We ran DFT-HSE06 on cubic AlCuMgPt (F-43m) and found that its near-Fermi-level density of states (DOS, window half-width ≈ 0.2 eV) is 0.242 states/eV per atom and its mean Fermi speed is 12.76 10⁵ m/s.
We ran DFT-r2SCAN on tetragonal Ni2YZr2 (I4/mmm) and found that its near-Fermi-level density of states (DOS, window half-width ≈ 0.2 eV) is 0.745 states/eV per atom.
We ran r2SCAN-L on tetragonal CuMoNb2 (P4/mmm) and found that its near-Fermi-level density of states (DOS, window half-width ≈ 0.2 eV) is 0.846 states/eV per atom and its mean Fermi speed is 3.317 10⁵ m/s.
When tetragonal IrMo2Rh (P4/mmm) (+1.6% equibiaxial strain in (001)) is calculated with MS2, the near-Fermi-level density of states (DOS, window half-width ≈ 0.2 eV) is 0.500 states/eV per atom, the mean Fermi speed is 7.037 10⁵ m/s, the energy difference ΔE with respect to the unstrained lattice is 12.43 meV per atom and the mean biaxial stress (tension positive) is 8.888 GPa.